Calculated properties

DFT-HSE06 predicts that Ba<sub>3</sub>Ca<sub>4</sub>H<sub>12</sub>Cl<sub>2</sub> (P-6) has a computed bandgap energy of 3.88 eV. r2SCAN+rVV10 gives GaAlAs<sub>2</sub> (gallium aluminum arsenide) (P6<sub>3</sub>mc) a computed bandgap energy of 1.29 eV. DFT-HSE06 gives MnU2N4 (I4/mmm) a computed bandgap energy of 0.00 eV. DFT-HSE06 predicts that Zr2GeSeS4 (R3m) has a computed bandgap energy of 0.68 eV. DFT-HSE06 predicts that CsMgBi intermetallic (P6<sub>3</sub>/mmc) (remark: without spin-orbit coupling) has a computed bandgap energy of 0.63 eV. DFT-r2SCAN predicts that Cs<sub>3</sub>KCo<sub>2</sub>W<sub>2</sub>N<sub>7</sub> (Cmcm) has a computed bandgap energy of 0.00 eV. DFT-r2SCAN predicts that Ca3Hf5C5O3 (P4/mmm) has a computed bandgap energy of 0.00 eV. DD-RSH-CAM with spin-orbit coupling predicts that In<sub>7</sub>AsP<sub>6</sub> (R3) has a computed bandgap energy of 1.26 eV. DFT-HSE06 gives Sc<sub>3</sub>AlO<sub>6</sub> (scandium aluminum oxide) (R-3) a computed bandgap energy of 6.31 eV. HSE06+D3 gives LiCuMgSnS4 (I-4) a computed bandgap energy of 2.48 eV. B3LYP gives Ca<sub>27</sub>RuC<sub>26</sub>Se<sub>9</sub> (P3m1) a computed bandgap energy of 2.53 eV. DFT-r2SCAN gives Zr<sub>3</sub>Tl<sub>2</sub>C<sub>2</sub> (zirconium thallium carbide) (P-3m1) a computed bandgap energy of 0.00 eV. DFT-HSE06 gives LiLa<sub>2</sub>I<sub>3</sub> (lithium lanthanum iodide) (I4/mmm) a computed bandgap energy of 0.00 eV. DFT-HSE06 predicts that disodium disilicate (Na<sub>2</sub>Si<sub>2</sub>O<sub>5</sub>) (P2<sub>1</sub>/c) has a computed bandgap energy of 6.34 eV. G0W0 with spin-orbit coupling predicts that tetragonal diarsenic pentoxide has a computed bandgap energy of 4.73 eV. DFT-HSE06 gives Ge<sub>2</sub>ON<sub>2</sub> (Imm2) a computed bandgap energy of 4.31 eV. DFT-r2SCAN gives Rb<sub>2</sub>Si<sub>4</sub>O<sub>9</sub> (P6<sub>3</sub>/m) a computed bandgap energy of 5.59 eV. r2SCAN+rVV10 gives Bi<sub>4</sub>SbS<sub>7</sub> (Cm) a computed bandgap energy of 0.00 eV. DFT-r2SCAN gives MgSe2 (Pnnm) a computed bandgap energy of 1.49 eV. r2SCAN+rVV10 predicts that AgCuMgSiTe<sub>3</sub>Se (Pc) has a computed bandgap energy of 1.52 eV. DFT-r2SCAN gives Co4PtGe (Amm2) a computed bandgap energy of 0.00 eV. DFT-HSE06 gives SrTh(BO3)2 (Pmc21) a computed bandgap energy of 6.56 eV. an optimally tuned hybrid with spin-orbit coupling predicts that Li2MgHfO4 (P2/c) has a computed bandgap energy of 7.99 eV. r2SCANh gives Ca<sub>23</sub>GeSb<sub>8</sub>(BO<sub>3</sub>)<sub>8</sub> (P3) a computed bandgap energy of 1.56 eV. DFT-HSE06 predicts that CdAl<sub>2</sub>Te<sub>4</sub> (cadmium aluminum telluride) (Pc) has a computed bandgap energy of 2.55 eV. HSEsol gives Pb7Al16CrSe16S16 (P2) a computed bandgap energy of 2.64 eV. r2SCANh gives YV<sub>3</sub>O<sub>6</sub> (yttrium vanadium oxide) (C2/m) a computed bandgap energy of 1.81 eV. DFT-HSE06 predicts that LaNdWO6 (I41cd) (remark: 4f levels left out) has a computed bandgap energy of 4.51 eV. DFT-HSE06 predicts that Li<sub>2</sub>NdCuOSeS (P4/nmm) (remark: 4f levels left out) has a computed bandgap energy of 3.07 eV. DFT-r2SCAN predicts that Ti<sub>4</sub>V<sub>2</sub>NiPd intermetallic (Pmmm) has a computed bandgap energy of 0.00 eV. DFT-PBEsol predicts that Zr<sub>3</sub>TiO<sub>8</sub> (zirconium titanium oxide) (I-42m) has a computed bandgap energy of 3.44 eV. DFT-HSE06 gives GaSnTaO6 (Pbcn) a computed bandgap energy of 5.24 eV.